Formula  Symmetry  System  Functional  Remark  γ_surf [J m⁻²]  observed
FeB-type TiSi  Pnma  (100) surface, film thickness 13.1 Å  BLYP  doubtful: it includes the strain energy of another functional's geometry  1.79  -
Mg1 Pb1 S1 Se1  R3m  (112̄0) surface, film thickness 8.0 Å  MACE-MPA-0 (machine-learned potential)  -  0.26  -
Al1 O3 Sc1  R3c  (112̄0) surface, film thickness 5.1 Å  SevenNet-l3i5 (machine-learned potential)  -  1.33  -
hexagonal CdS  -  (112̄0) surface, film thickness 8.3 Å  PET-OMAD-S (machine-learned potential)  -  0.38  -
C54 TiSi₂  -  (001) surface, film thickness 4.2 Å  PET-OMat-S (machine-learned potential)  -  1.62  -
C2 Si1  P3m1  (112̄0) surface, film thickness 7.4 Å  PW91  doubtful: it includes the strain energy of another functional's geometry  2.15  -
ordered Ba₀.₅Ca₀.₅Ga₂P₂  P3̄m1  (112̄0) surface, film thickness 5.9 Å  GGA-PBE  -  0.76  -
Cd1 Sn1 Te3  R3m  (112̄0) surface, film thickness 4.4 Å  GGA-PBEsol  doubtful: it includes the strain energy of another functional's geometry  0.22  -
CrB-type VB  Cmcm  (001) surface, film thickness 7.4 Å  MACE-MPA-0 (machine-learned potential)  -  3.89  -
Al2 O3  R3m  (112̄0) surface, film thickness 9.1 Å  GGA-PBEsol  -  1.65  Al2 O3 (phase not stated): mean surface energy = 0.905 J/m² (face)
Si2 Zr1  Fddd  (001) surface, film thickness 8.9 Å  RPBE  doubtful: it includes the strain energy of another functional's geometry  1.50  -
B1 Ca3 N3  P4/mmm  (110) surface, film thickness 10.1 Å  optB88-vdW  doubtful: it includes the strain energy of another functional's geometry  0.87  -
Nb1 O4 V1  P4̄2₁m  (100) surface, film thickness 7.0 Å  CHGNet 0.3.0 (machine-learned potential)  -  0.66  -
Ag2 Cd1 Li1  Fm3̄m  (110) surface, film thickness 6.9 Å  PBE+D3(BJ)  doubtful: it includes the strain energy of another functional's geometry  1.21  -
InScO3  C2/m  (001) surface, 19.9 Å film  PET-OMat-S (machine-learned potential)  -  0.71  -
Au1 Si3 Sr1  I4mm  (100) surface, film thickness 4.5 Å  r²SCAN  doubtful: it includes the strain energy of another functional's geometry  0.81  -